Simulation summary

PET-OMAD-S (machine-learned potential) run on LaPd₂As₂ in No. 69 finished: Hill-averaged shear modulus G_H = 32.33 GPa, Hill-averaged Young's modulus = 88.17 GPa, Γ-point frequency of the computational cell's topmost phonon branch = 238.1 1/cm, ν_VRH = 0.363, aggregate compressional wave velocity V_P = 4.155 km/s, polycrystalline shear wave velocity = 1.924 km/s
HSE run on Na₄SeS in No. 59, superlattice with 2/2 periodicity finished: calculated band-gap energy = 3.16 eV
r²SCAN run on LiSr2AuO4 in P4/mmm finished: formation energy from the elements = -2.08 eV/atom
M05-2X run on Sc₃BiSeTe₅ in No. 8, (100) biaxial strain, ε_∥ = +2%, ε_⊥ = 0 finished: calculated band-gap energy = 3.58 eV
AM05 run on PbZn₃Se₂Te₂ in No. 6 finished: calculated band-gap energy = 1.11 eV
GGA-PBEsol run on BaMoN₂ in No. 129, at the lattice parameters of BaSnN₂ finished: calculated band-gap energy = 0.00 eV
mBJ run on Cu2HgSnTe4 in I-42m (remark: doubtful: so small a gap may close between the k-points) finished: calculated band-gap energy = 0.04 eV
PET-OMAD-S (machine-learned potential) run on Zr₂MgIn in No. 65 finished: mean atomic volume = 21.1 Å^3/atom
HSEsol run on SnHgSeTe in No. 26 finished: calculated band-gap energy = 0.00 eV
r²SCAN+rVV10 run on InAlGa2TeSe3 in Cm finished: calculated band-gap energy = 1.08 eV
r²SCAN+D3(BJ) run on MgZnSi₂P₄ in No. 82 finished: hole effective mass m_h* harmonically averaged over directions = 0.332 mₑ
HSEsol run on Na2CuPS4 in I-42m finished: mean atomic volume = 21.3 Å^3/atom